Task: estimate the r2SCAN result for Ag2La [Cmcm].
Answer: La 5d projected DOS at the Fermi level (states/eV per La atom) 0.97, La 4f projected DOS at the Fermi level (states/eV per La atom) 0.13 and Ag 4d projected DOS at the Fermi level (states/eV per Ag atom) 0.037

Q: What does r²SCAN+U give for Ca2NiFeO6 [C2/m]?
A: The Ca 3d projected DOS at the Fermi level (states/eV per Ca atom) is 0.016, the Ni 3d projected DOS at the Fermi level (states/eV per Ni atom) is 0.20, the Fe 3d projected DOS at the Fermi level (states/eV per Fe atom) is 0.13 and the O 2p projected DOS at the Fermi level (states/eV per O atom) is 0.25.

Task: estimate the r²SCAN+rVV10 result for Ba2Bi3Pd4Sr [P-4m2].
Answer: Ba 5d projected DOS at the Fermi level (states/eV per Ba atom) 0.44, Sr 4d projected DOS at the Fermi level (states/eV per Sr atom) 0.22, Pd 4d projected DOS at the Fermi level (states/eV per Pd atom) 0.29, Bi 6s projected DOS at the Fermi level (states/eV per Bi atom) 0.040 and Bi 6p projected DOS at the Fermi level (states/eV per Bi atom) 0.56

Task: estimate the r2SCAN result for AuCa6Pd2 [Immm].
Answer: Ca 3d projected DOS at the Fermi level (states/eV per Ca atom) 0.50, Pd 4d projected DOS at the Fermi level (states/eV per Pd atom) 0.098 and Au 5d projected DOS at the Fermi level (states/eV per Au atom) 0.057

Task: estimate the r2SCAN result for Al2Ge2Sr [P-3m1].
Answer: Sr 4d projected DOS at the Fermi level (states/eV per Sr atom) 0.049, Al 3p projected DOS at the Fermi level (states/eV per Al atom) 0.020, Ge 4s projected DOS at the Fermi level (states/eV per Ge atom) 0.006 and Ge 4p projected DOS at the Fermi level (states/eV per Ge atom) 0.051

Q: What does r2SCAN give for AuCo5S8 [F-43m]?
A: The Au 5d projected DOS at the Fermi level (states/eV per Au atom) is 0.24, the Co 3d projected DOS at the Fermi level (states/eV per Co atom) is 0.32 and the S 3p projected DOS at the Fermi level (states/eV per S atom) is 0.26.

Task: estimate the r2SCAN result for Al11FeY [C2/m].
Answer: Y 4d projected DOS at the Fermi level (states/eV per Y atom) 0.56, Fe 3d projected DOS at the Fermi level (states/eV per Fe atom) 0.92 and Al 3p projected DOS at the Fermi level (states/eV per Al atom) 0.21

Q: What does r2SCAN give for Ba2Ga3Al4Sn [P-4m2]?
A: The Ba 5d projected DOS at the Fermi level (states/eV per Ba atom) is 0.20, the Ga 4s projected DOS at the Fermi level (states/eV per Ga atom) is 0.034, the Ga 4p projected DOS at the Fermi level (states/eV per Ga atom) is 0.19, the Al 3p projected DOS at the Fermi level (states/eV per Al atom) is 0.16, the Sn 5s projected DOS at the Fermi level (states/eV per Sn atom) is 0.080 and the Sn 5p projected DOS at the Fermi level (states/eV per Sn atom) is 0.19.